DFT results

crystal, case, theory, remark, result
Ga₂O₃ with an amorphous structure, "Ga atom (bonded to 4 O; 3.59 Å from the defect) at an O vacancy (charge 0; the missing O was bonded to 3 Ga; nearest metals Ga at 1.4 Å, Ga at 1.5 Å, Ga at 2.3 Å, Ga at 3.2 Å and Ga at 3.6 Å)", LAK on r²SCAN geometries, such values missed their lab check; a learned potential made the glass, C_Q (e²qQ/h) of ⁷¹Ga -13.2 MHz
InGaZnO₄ with an amorphous structure, "Ga atom (bonded to 4 O; 3.09 Å from the defect) at interstitial H (charge +1; as a hydroxyl; nearest metals Zn at 2.3 Å, Ga at 2.4 Å, Zn at 2.8 Å, In at 3.0 Å and Ga at 3.1 Å)", HSE06 on r²SCAN geometries, such values missed their lab check; a learned potential made the glass; the structure isn't a minimum in HSE06; includes a lasting rearrangement of the glass, C_Q (e²qQ/h) of ⁷¹Ga -5.8 MHz
amorphous In-Ga-Zn oxide (In:Ga:Zn = 1:1:4), "Ga atom (bonded to 4 O; 3.16 Å from the defect) at an O vacancy holding one H (charge +1; as H on metal; the missing O was bonded to 2 Ga and 1 Zn; nearest metals Zn at 1.9 Å, Ga at 1.9 Å, Ga at 1.9 Å, Ga at 3.2 Å and Ga at 3.4 Å)", HSE06 on r²SCAN geometries, such values missed their lab check; a learned potential made the glass, C_Q (e²qQ/h) of ⁷¹Ga -8.4 MHz
amorphous phase of In-Ga-Zn-O with 1:3:2 cation stoichiometry, "Ga atom (bonded to 4 O; 3.48 Å from the defect) at interstitial H (charge -1; as H on metal; nearest metals In at 1.8 Å, Zn at 2.0 Å, In at 2.8 Å, Ga at 2.9 Å and Zn at 3.2 Å)", DFT (r2SCAN), such values missed their lab check; a learned potential made the glass; usually not the lowest form at this charge, C_Q (e²qQ/h) of ⁷¹Ga -10.4 MHz; quadrupolar asymmetry parameter η_Q 0.71
amorphous phase of In-Ga-Zn-O with 4:2:3 cation stoichiometry, "Ga atom (bonded to 5 O; 3.87 Å from the defect) at an O vacancy holding two H (charge 0; as two H on metals; the missing O was bonded to 3 In and 1 Zn; nearest metals Zn at 2.1 Å, In at 2.2 Å, In at 2.3 Å, In at 2.5 Å and Zn at 3.1 Å)", HSE06 on r²SCAN geometries, such values missed their lab check; a learned potential made the glass, C_Q (e²qQ/h) of ⁷¹Ga 8.9 MHz